Simulation summary

## Hf2Ir in I4/mcm, 193Ir Mössbauer spectrum
r²SCAN results
QS(Ir): -1.90 mm/s
principal component of the electric field gradient at the iridium site: -12.3 ×10²¹ V/m²
η of the EFG at Ir: 0.00

## Y2IrB10 in Pbam, 193Ir Mössbauer spectrum
r²SCAN results
QS(Ir): -1.03 mm/s
principal component of the electric field gradient at the iridium site: -6.66 ×10²¹ V/m²
η of the EFG at Ir: 0.17

## Au₂Ga₂Sn in P6₃/mmc, no. 194, 197Au Mössbauer spectroscopy
r²SCAN results
QS(Au): -0.46 mm/s
principal component of the electric field gradient at the gold site: -4.34 ×10²¹ V/m²
η of the EFG at Au: 0.00

## Pd3Ag4Au2 in C2/m, 197Au Mössbauer spectrum
r²SCAN results
QS(Au): -0.49 mm/s
principal component of the electric field gradient at the gold site: -4.40 ×10²¹ V/m²
η of the EFG at Au: 0.61

## Rb₃KAu₂Bi₂ in Pm, no. 6, 197Au Mössbauer spectroscopy
r²SCAN+rVV10 results
QS(Au): -4.70 mm/s
principal component of the electric field gradient at the gold site: -44.3 ×10²¹ V/m²
η of the EFG at Au: 0.08

## RhIrZn₄Si₂ in P6̄m2, no. 187, 193Ir Mössbauer spectroscopy
r²SCAN results
QS(Ir): -0.14 mm/s
principal component of the electric field gradient at the iridium site: -0.93 ×10²¹ V/m²
η of the EFG at Ir: 0.00

## Y₃NiIr₂In₃ in P6̄2m, no. 189, 193Ir Mössbauer spectroscopy
r²SCAN results
QS(Ir): 4.49 mm/s
principal component of the electric field gradient at the iridium site: 29.1 ×10²¹ V/m²
η of the EFG at Ir: 0.00

## Ce₅AgSn₃ in P6₃/mcm, no. 193, 119Sn Mössbauer spectroscopy
r²SCAN results
QS(Sn): 0.29 mm/s
principal component of the electric field gradient at the tin site: -3.47 ×10²¹ V/m²
η of the EFG at Sn: 0.19

## KNa3Au2As2 in Pm, 197Au Mössbauer spectrum
r²SCAN results
QS(Au): -5.14 mm/s
principal component of the electric field gradient at the gold site: -47.0 ×10²¹ V/m²
η of the EFG at Au: 0.44

## CaAgAu2 in Cmcm, 197Au Mössbauer spectrum
r²SCAN results
QS(Au): 0.95 mm/s
principal component of the electric field gradient at the gold site: 8.97 ×10²¹ V/m²
η of the EFG at Au: 0.04

## Mg3Ir2Ga in Fd-3m, 193Ir Mössbauer spectrum
r²SCAN results
QS(Ir): -2.57 mm/s
principal component of the electric field gradient at the iridium site: -16.7 ×10²¹ V/m²
η of the EFG at Ir: 0.00

## RbIr₂F₁₁ in Ibam, no. 72, 193Ir Mössbauer spectroscopy
r²SCAN results
QS(Ir): 0.33 mm/s
principal component of the electric field gradient at the iridium site: 2.10 ×10²¹ V/m²
η of the EFG at Ir: 0.22